r2SCAN on HSE06 geometries run on GaAs, nitrogen dopant on an arsenic site complexed with a vacancy on the gallium sublattice (N_As–V_Ga), charge -2, spin 1/2, about C1 symmetry, nucleus: As with 4 Ga at 2.45 to 2.50 Å, 7.71 Å from the atom with the most spin finished: ⁷⁵As nuclear quadrupole coupling constant = 12.7 MHz, atomic spin population (Voronoi partitioning) = 0.036 electrons